Computed values

Crystal  System  Theory  Remark  Shift of the onset of the O K-edge absorption (relative to the same atom without the defect) [eV]  Shift of the centroid of the O K-edge absorption (relative to the same atom without the defect) [eV]
amorphous In-Ga mixed oxide with a molar In-to-Ga ratio of 1:5  O atom (of a hydroxyl; neighbours Ga at 2.00 Å (which has 5 O), In at 2.22 Å (6 O), In at 2.32 Å (5 O); H at 0.991 Å; 0.99 Å from the defect) at interstitial H (charge +1; as a hydroxyl; nearest metals Ga at 2.5 Å, Ga at 2.6 Å, In at 2.8 Å, Ga at 2.8 Å and In at 2.9 Å)  r²SCAN with half a core hole  such values missed their lab check; a learned potential made the glass  2.15  1.46
low-density non-crystalline InGaZnO4 (mass density 5.24 g/cm³)  O atom (neighbours Ga at 1.85 Å (which has 4 O), Ga at 1.99 Å (5 O), In at 2.23 Å (6 O), In at 2.47 Å (5 O); 3.33 Å from the defect) at an O vacancy (charge +2; the missing O was bonded to 2 Ga and 1 Zn; nearest metals Zn at 2.3 Å, Ga at 2.5 Å, Ga at 2.7 Å, In at 3.3 Å and Ga at 3.8 Å)  LAK with a full core hole on r²SCAN geometries  such values missed their lab check; a learned potential made the glass; includes a lasting rearrangement of the glass  -0.45  0.34